With ωB97X-D3(BJ), we obtain for the transition state for gas-phase ligand exchange between HfI4 and BCl3 to give HfClI3 and BCl2I (singlet path, step 1 of 2) a B-I distance (bond that the reaction forms) of 2.71 Å and a B-I Mayer bond order (bond that the reaction forms) of 0.37.